Calculated properties

AlGaAsSb (P3m1), on the lattice of GaAlPSb | SevenNet-0 (machine-learned potential) | lowest ω_opt(Γ) (< 0 if imaginary) 51.65 cm^-1
BeCd3O4 (P3m1) | PBEsol | volume per atom 13.7 Å3/atom